Calculated properties

h-BN-like Zn0.67Mg0.33O with 2.08% Si and 2.08% compensating vacancies on the cation sublattice, constrained to be planar, σ = 0, single SQS configuration, Zn30Mg16SiO48
functional: HSE06 on r²SCAN+rVV10 geometries
remark: not checked against measurements
E − Ewz: 55.8 meV per formula unit

Sb-doped layered hexagonal AlN (8.33% of cation sites, layers held flat), σ = 0, single SQS configuration, Al44Sb4N48
functional: HSE06 on r²SCAN+rVV10 geometries
remark: not checked against measurements
E − Ewz: 293.9 meV per formula unit

ZnO in the zinc blende structure with S on 2.08% of anion sites, no external stress, supercell composition Zn48O47S
functional: r²SCAN+rVV10
remark: not checked against measurements
E − Ewz: 16.1 meV per formula unit

rock salt GaN with P on 4.17% of the anion sites, stress-free, Ga48P2N46 cell
functional: r²SCAN+rVV10
remark: this method missed its lab check
E − Ewz: 927.0 meV per formula unit

GaN:Zn,Sn (8.33 and 8.33 cat%, respectively), layered hexagonal structure with the layers fixed flat, σ = 0, single SQS configuration, Ga40Zn4Sn4N48
functional: PBEsol
remark: not checked against measurements
E − Ewz: 405.1 meV per formula unit

cubic (zinc blende) Al0.75Sc0.25N with 4.17% cation substitution by Si and 4.17% anion substitution by C, σ = 0, single SQS configuration, Al34Sc12Si2C2N46
functional: r2SCAN
remark: not checked against measurements
E − Ewz: 94.0 meV per formula unit

layered hexagonal (held flat) AlN with Mg on 25% of the cation sites and Zr on 25% of the cation sites, with the dopants confined to every second basal plane, no external stress, supercell composition Al24Mg12Zr12N48
functional: r2SCAN
remark: not checked against measurements
E − Ewz: 77.6 meV per formula unit

rock salt ZnO with Se on 4.17% of the anion sites, no external stress, supercell composition Zn48O46Se2
functional: LDA
remark: the same calculation in r2SCAN+rVV10 missed its lab check
E − Ewz: 270.2 meV per formula unit